Simulation summary

Calculations on inverse perovskite Ti3AlN(100) on top of zircon-type ZrSiO4(110) with r2SCAN+rVV10 with HSE06 band edges (remark: this method failed a lab check: a barrier's change between two metals on one substrate) yield a Schottky barrier height for electrons of 1.33 eV and a Schottky barrier height for holes of 5.16 eV.
With r2SCAN with hybrid band edges, we obtain for amorphous La0.7Ba0.3O1.35/Si (remark: a learned potential made the glass; this method failed its lab check) an electron injection barrier of 1.334 eV and a hole injection barrier of 2.207 eV.
With r2SCAN with HSE06 band edges, we obtain for a film of Gd on CdS(000-1) (remark: this method failed a lab check: a barrier's change between two contacts on one III–V crystal; this method failed a lab check: a barrier's change between two nitrides or other such compounds on Si or Ge; 4f levels left out) a Schottky barrier height for electrons of -0.69 eV and a Schottky barrier height for holes of 2.85 eV.
Calculations on interfacial arsenic impurity on silicon lattice sites, MoSi2(001) on Si(110) (1.59×10¹⁴/cm²) with HSE06 (remark: a nearly equal site gives another shift; an idealized interface; the same calculation in r2SCAN failed its lab check) yield a ΦBn of 0.32 eV and a p-type Schottky barrier height of 0.83 eV.